First-principles data

BiInO3 [R3c]
functional: r²SCAN
ν of the strongest IR band: 239 cm⁻¹
intensity of the strongest IR band: 1836 km/mol
IR intensity summed over all modes: 4668 km/mol
highest LO frequency of the IR-active modes: 584 cm⁻¹

Ba2MoO5 [P1, #1]
functional: r²SCAN
ν of the strongest IR band: 783 cm⁻¹
intensity of the strongest IR band: 869 km/mol
IR intensity summed over all modes: 5006 km/mol
highest LO frequency of the IR-active modes: 895 cm⁻¹

TiNbF6 [I4/mmm]
functional: r²SCAN+U and HSE06
ν of the strongest IR band: 503 cm⁻¹
intensity of the strongest IR band: 2275 km/mol
IR intensity summed over all modes: 4328 km/mol
highest LO frequency of the IR-active modes: 678 cm⁻¹

IrPS [P213, #198]
functional: r²SCAN
ν of the strongest IR band: 406 cm⁻¹
intensity of the strongest IR band: 272 km/mol
IR intensity summed over all modes: 978 km/mol
highest LO frequency of the IR-active modes: 475 cm⁻¹

GdY3O6 [C2, #5]
functional: r²SCAN and HSE06
ν of the strongest IR band: 354 cm⁻¹
intensity of the strongest IR band: 1077 km/mol
IR intensity summed over all modes: 8382 km/mol
highest LO frequency of the IR-active modes: 624 cm⁻¹

SrGe2P2 [P42mc, #105]
functional: r²SCAN
ν of the strongest IR band: 353 cm⁻¹
intensity of the strongest IR band: 299 km/mol
IR intensity summed over all modes: 1707 km/mol
highest LO frequency of the IR-active modes: 380 cm⁻¹

ZnGeN2 [P21/c, #14]
functional: r²SCAN
ν of the strongest IR band: 571 cm⁻¹
intensity of the strongest IR band: 738 km/mol
IR intensity summed over all modes: 3224 km/mol
highest LO frequency of the IR-active modes: 817 cm⁻¹

Na2CrCl4 [P21/c, #14]
functional: r²SCAN+U and HSE06
ν of the strongest IR band: 276 cm⁻¹
intensity of the strongest IR band: 178 km/mol
IR intensity summed over all modes: 937 km/mol
highest LO frequency of the IR-active modes: 338 cm⁻¹

BaY2Te4 [Pnma]
functional: r²SCAN+rVV10 and r²SCAN
ν of the strongest IR band: 130 cm⁻¹
intensity of the strongest IR band: 385 km/mol
IR intensity summed over all modes: 1800 km/mol
highest LO frequency of the IR-active modes: 202 cm⁻¹

Ba3Tm4O9 [R32]
functional: r²SCAN
ν of the strongest IR band: 254 cm⁻¹
intensity of the strongest IR band: 3318 km/mol
IR intensity summed over all modes: 12234 km/mol
highest LO frequency of the IR-active modes: 693 cm⁻¹

Ag2MgGeTe4 [I-42m, #121]
functional: r²SCAN+rVV10 and r²SCAN
ν of the strongest IR band: 228 cm⁻¹
intensity of the strongest IR band: 410 km/mol
IR intensity summed over all modes: 1154 km/mol
highest LO frequency of the IR-active modes: 260 cm⁻¹

ZnW2O6 [Cc, #9]
functional: r²SCAN+U and PBEsol+U
ν of the strongest IR band: 592 cm⁻¹
intensity of the strongest IR band: 1908 km/mol
IR intensity summed over all modes: 14780 km/mol
highest LO frequency of the IR-active modes: 883 cm⁻¹

Sr3CaPtO6 [R-3c, #167]
functional: r²SCAN
ν of the strongest IR band: 403 cm⁻¹
intensity of the strongest IR band: 1175 km/mol
IR intensity summed over all modes: 6260 km/mol
highest LO frequency of the IR-active modes: 612 cm⁻¹

GaAlN2 [P3m1, #156]
functional: r²SCAN
ν of the strongest IR band: 647 cm⁻¹
intensity of the strongest IR band: 1389 km/mol
IR intensity summed over all modes: 3900 km/mol
highest LO frequency of the IR-active modes: 835 cm⁻¹

YAlO3 [Imma, #74]
functional: r²SCAN
ν of the strongest IR band: 421 cm⁻¹
intensity of the strongest IR band: 744 km/mol
IR intensity summed over all modes: 4337 km/mol
highest LO frequency of the IR-active modes: 803 cm⁻¹